Computed values

Within r²SCAN, SrCrRuP₂ (I-4m2) is found to have a net spin moment of 0.00 Bohr magnetons per atom. Pt₂Te₄Cl (R-3m) was studied in r²SCAN+rVV10, where its lightness in the CIE L*a*b* color space equals 80, its a* (CIELAB colour) equals -1, its CIELAB yellow-blue coordinate b* equals -3 and its CIELAB chroma equals 3. In₂GeSe₄ (C2/m) was studied in r²SCAN+rVV10, where its In 5s PDOS per atom integrated over occupied states equals 1.0, its centroid of the occupied In 5s PDOS (E_VBM = 0) equals -6.23 eV, its In 5p PDOS per atom integrated over occupied states equals 1.6, its Ge 4s PDOS per atom integrated over occupied states equals 1.9, its centroid of the occupied Ge 4s PDOS (E_VBM = 0) equals -6.93 eV and its Ge 4p PDOS per atom integrated over occupied states equals 1.9. Within r²SCAN, La3Fe2 (C2/m) (remark: metallic, and in good metals electrons carry most of the heat) is found to have a Pugh's ratio B/G of 2.50, a longitudinal speed of sound of 2.71 km/s, a transverse acoustic velocity of 1.38 km/s, a mean acoustic wave velocity of 1.55 km/s, a characteristic Debye temperature Θ of 152 K and a minimum lattice thermal conductivity κ_min of 0.33 W/m-K. Within r²SCAN, YNiRhGa2 (P4/nmm) is found to have a distance between the nearest nickel and gallium atoms of 2.32 Å, a distance between the nearest rhodium and gallium atoms of 2.47 Å and a distance between the nearest yttrium and rhodium atoms of 3.13 Å. Within r²SCAN, PuFeC2 (P4/nmm) is found to have a D(EF) of 0.46 per eV per atom. Sr₇Au₃ (P6₃mc) was studied in r²SCAN, where its Au 5d PDOS per atom integrated over occupied states equals 9.9 and its gold 5d band centre (filled states only, Fermi level at zero) equals -4.74 eV. Within r²SCAN, La₂Pd₄InGa₃ (P-4m2) is found to have an unscreened intraband plasma energy of 4.45 eV, a lowest unscreened intraband plasma energy over electric-field directions of 3.23 eV, a lowest volume plasmon energy Ep of 12.10 eV, a Q_LSP (−ε′/ε″) at 633 nm of 0.75, a solar absorptance αs (opaque) of 34 % and a daylight transmission at 10 nm thickness of 39 %. Within r²SCAN, LaMoO₄Br (Pc) is found to have a volume of 16.7 Å³/atom. Ag₃GaAl (Cmcm) was studied in r²SCAN, where its distance between the nearest silver and aluminum atoms equals 2.63 Å and its distance between the nearest gallium and aluminum atoms equals 2.64 Å. Within r²SCAN, BaPt2Sb2 (C2/m) is found to have an average partial charge on barium by Bader partitioning of 1.32 e, an average partial charge on platinum by Bader partitioning of -0.97 e and an average partial charge on antimony by Bader partitioning of 0.31 e. Within r²SCAN, La2Rh3IrGa4 (P-4m2) (remark: metallic, and in good metals electrons carry most of the heat) is found to have a Pugh's ratio B/G of 2.27, a longitudinal speed of sound of 4.40 km/s, a transverse acoustic velocity of 2.32 km/s, a mean acoustic wave velocity of 2.60 km/s, a characteristic Debye temperature Θ of 291 K and a minimum lattice thermal conductivity κ_min of 0.71 W/m-K. Within r²SCAN, Sr₃Au₉Ga₂ (Immm) is found to have a D(EF) of 0.34 per eV per atom. BaZn₂Al₂ (I4/mmm) was studied in r²SCAN, where its unscreened intraband plasma energy equals 5.42 eV, its lowest volume plasmon energy Ep equals 11.23 eV, its Q_LSP (−ε′/ε″) at 633 nm equals 0.12, its solar absorptance αs (opaque) equals 39 %, its daylight transmission at 10 nm thickness equals 25 % and its hyperbolic spectral bandwidth Δ(ħω) equals 0.00 eV. Within r²SCAN+U, CrSiO₂ (P2/c) is found to have an electric field gradient Vzz at Cr of 0.46 ×10²¹ V/m², an electric field gradient asymmetry η at the chromium nucleus of 0.50, a size of the Cr NMR quadrupolar coupling CQ of 1.68 MHz, a highest zero-field quadrupole resonance frequency of the Cr nuclei of 0.874 MHz, an electric field gradient Vzz at Si of 3.91 ×10²¹ V/m² and an electric field gradient asymmetry η at the silicon nucleus of 0.32. Within r²SCAN, Mg6Cu16Si7-type Zr₆Ni₁₆Ge₇ is found to have an avg. Bader vol. (Zr) of 14.5 Å³, an avg. Bader vol. (Ni) of 12.6 Å³ and an avg. Bader vol. (Ge) of 14.1 Å³.